clean Cu(111) surface, Cl atom (bonded to 3 Cu of the surface) of adsorbed atomic Cl, adsorbate coverage of 1.14 per nm² by r2SCAN+rVV10 -> shortest Cl–Cu_surf bond distance 2.35 Å, longest adsorbate–surface Cl–Cu bond 2.36 Å, z coordinate relative to the highest non-hydrogen atom of the slab without adsorbate 1.9 Å